We ran LAK on As4CaLi2Zr (space group P4mm) and found that its density of states within about 0.2 eV of the Fermi level is 0.318 states/eV per atom.
We ran r2SCAN+D3(BJ) on Al5H9 (space group I4mm) and found that its mean electron effective mass is 0.78 electron masses.
When Cl2H5N (space group Imm2) ([010], [001] shear strain component = +3.6%) is calculated with PET-OMat-S+D3(BJ) (machine-learned potential), the energy relative to the unstrained cell is 0.114 meV/atom and the shear stress is 0.073 GPa.
We ran DD-RSH-CAM on MgMnF6 (space group P312) and found that its net magnetic moment is 0.4 μB per atom.
We ran SevenNet-0 (machine-learned potential) on U2NBiS2 (space group P-4m2) and found that its formation energy is -0.7 eV per atom.
We ran HSE06 on ordered Hg0.4Zn0.6S (space group R3m) (under uniaxial strain of -1% in the [1-100] direction) and found that its mean transverse strain is 0.319 %.
When AuGe4 (space group P3121) is calculated with LDA, the density of states within about 0.4 eV of the Fermi level is 0.440 states/eV per atom.
When PbSi5 (space group Fmm2) (under uniaxial strain of -3% in the [100] direction) is calculated with TPSS, the density of states within about 0.4 eV of the Fermi level is 0.159 states/eV per atom.
We ran r2SCAN on BiSbTe (space group Pnma) (on the lattice of BiAsTe) and found that its mean distance to the nearest neighbour is 2.944 Å and its mean distance from the Sb site to its 3 nearest neighbours is 2.893 Å.
We ran rev-vdW-DF2 on Mo3Se3Te5V (space group P3m1) and found that its net magnetic moment is 0.1 μB per atom.
When Ni7PdSi8 (space group Cm) ((010)-plane biaxial strain: +1%) is calculated with GFN1-xTB (tight binding) (remark: doubtful: it relaxed to a cell whose proportions differ from the given one's by over 8%), the volume is 14 Å³ per atom.
We ran PBEsol on CoIr2Mo (space group Ama2) (under uniaxial strain of +1% in the [100] direction) and found that its volume is 13 Å³ per atom.
We ran PBEsol on FeCoNi3 (space group Cmcm) and found that its density of states within about 0.2 eV of the Fermi level is 0.913 states/eV per atom, its spin polarisation near the Fermi level is -69.06 % and its largest spin moment on one atom is 2.731 μB.
When Pt4HgCu5 (space group P4/mmm) is calculated with PET-OMat-S (machine-learned potential), the formation energy is -0.1 eV per atom.
We ran PBEsol on Sr2YO3 (space group P-3m1) (P3m1 order with 33% unlike pairs) and found that its volume is 15 Å³ per atom.
When tin dioxide (space group C2/m) is calculated with r2SCAN, the mean distance from the Sn site to its 6 nearest neighbours is 2.076 Å.
We ran LDA on Cu7Zn (space group Fm-3m) and found that its volume is 11 Å³ per atom.
We ran PET-OMat-S (machine-learned potential) on FeIr3 (space group Pm-3m) (remark: not the ground state) and found that its bulk modulus is 150 GPa.
We ran SevenNet-l3i5 (machine-learned potential) on CoRuTa2 (space group P4/mmm) and found that its volume is 15 Å³ per atom.
We ran r2SCAN+D3(BJ)-ATM on C5H4N2O3Se2 (space group P-1) and found that its mean electron effective mass is 2.52 electron masses.
We ran r2SCAN+D3(BJ) on W2MoSe6 (space group P-6m2) (-0.75% biaxial strain in the (0001) plane) and found that its mean electron effective mass is 0.57 electron masses.
When Ag2BiIn5Ni2 (space group P3m1) ((0001)-plane biaxial strain: +3%) is calculated with AM05, the density of states within about 0.2 eV of the Fermi level is 0.457 states/eV per atom.
We ran PET-OMat-S (machine-learned potential) on ordered Na0.5K2.5P (space group P3m1) and found that its lowest optical phonon at the zone centre (negative if imaginary) is 39.55 cm⁻¹.
As measured, CoPd3 (phase not stated) has a saturation moment per atom of 0.85 μB (extrapolated to 0 K and infinite field, magnetic induction). When CoPd3 (space group P4/nmm) is calculated with r2SCAN+rVV10, the net magnetic moment is 0.7 μB per atom.